Calculated properties

At the PBE level, CoNi2Cu2 [R3m] ((0001)-plane biaxial strain: -1%) shows a density of states within about 0.2 eV of the Fermi energy of 0.925 states/eV per atom, a spin polarisation in the vicinity of the Fermi level of -52.96 % and a largest atomic spin magnetic moment of 1.595 Bohr magnetons.

According to PBE, NdLu2CrSe6 [P2_1/m] has an a-axis lattice constant of 11.17 Å, a b lattice parameter of 3.994 Å, a c lattice constant of 11.48 Å and a conventional unit-cell parameter β of 108.7 degrees.

At the r2SCAN level, V3Ag2GaO8 [C2/m] shows a largest atomic spin magnetic moment of 1.810 Bohr magnetons.

At the GLLB-SC level, Ba2OTe [P3m1] (remark: doubtful) shows a hole effective mass (harmonic mean over directions) of 1.554 mₑ.

At the SevenNet-l3i5+D3(BJ) (machine-learned potential) level, Sn4S7Se [Cm] shows an average volume per atom of 23.1 A^3/atom.

At the PBEsol level, MgBe2N2 [P-3m1] shows a hole effective mass (harmonic mean over directions) of 0.743 mₑ.

According to LDA (VWN), A15 V3Pb [Pm-3n] (-0.8% uniaxial strain along [111]) has a density of states within about 0.2 eV of the Fermi energy of 1.399 states/eV per atom.

At the PBE level, Hf3Co2Si3 [Cmcm] shows an a-axis lattice constant of 3.832 Å, a b lattice parameter of 9.968 Å, a c lattice constant of 12.80 Å, a density ρ of 10.02 g/cc, an avg. NN distance rNN of 2.453 Å and a minimum first-shell distance around Si of 2.269 Å.

According to PBE+D3, K3Na3Cu6As4 [Cm] ((001)-plane biaxial strain: -2.25%) has a hole effective mass (harmonic mean over directions) of 0.418 mₑ.

According to PBE, an atomically thin sheet of WMo3S12 has a vacuum work function of 5.34 eV.

At the HSE06@PBE level, Pb3S2Se [I4/mmm] shows a calculated E_gap of 0.53 eV.

According to LDA, AlBN2 [R3m] has an elastic stiffness c33 of 701.4 GPa, an elastic stiffness c44 of 124.7 GPa, a polycrystalline Poisson's ratio ν (Hill average) of 0.264, a Vickers hardness (empirical model) of 22.39 GPa, a speed of sound (longitudinal, polycrystalline) of 11.66 km s⁻¹ and a speed of sound (shear waves, polycrystal) of 6.609 km s⁻¹.